Simulation summary

HSE06 hybrid DFT gives Sr2FeUO6 [P21/c] (temperature: 300) a four-phonon scattering rate normalized to the total rate for heat-carrying phonons at room temperature (BTE at the HSE06 level) of 7.2 % and a phonon mean free path at 50% cumulative lattice thermal conductivity at room temperature (BTE, HSE06) of 19.5 nm.